DFT results

ZrSnSe4 (Imma, orthorhombic), ε_biax = +2% in the (100) plane, all other strains zero
functional: DFT-PBE
average DOS within approximately ±0.4 eV of the Fermi level: 0.309 states/eV per atom
energy difference ΔE with respect to the unstrained lattice: 4.359 meV atom⁻¹
⟨σ∥⟩ (tension positive): 1.209 GPa